| crystal | space group | method | density ρ [g/cc] | E_hull (compound itself excluded from the hull) [meV per atom] | cohesive energy Ec [eV atom⁻¹] |
|---|---|---|---|---|---|
| stannite CuZn2GaSe4 | I-42m | r2SCAN | 5.41 | 4 | 3.18 |